r2SCAN+D3(BJ) run on ordered BaAu3Si0.5Ge0.5 (P4mm, tetragonal) (remark: doubtful: it includes the strain energy of another functional's geometry) finished: energy of mixing from BaAu3Ge and BaAu3Si in the P4/nmm structure = -0.963 meV/atom